Computed values

the gas-phase ligand exchange RhF6 + In(CH3)3 → Rh(CH3)F5 + In(CH3)2F by PBE0-D3(BJ)//ωB97X-D3(BJ) (remark: not checked against measurements; DFT didn't confirm the whole path) → H(TS) − H(separated reactants) at 298 K, quartet path, step 2 of 2 -293.9 kJ/mol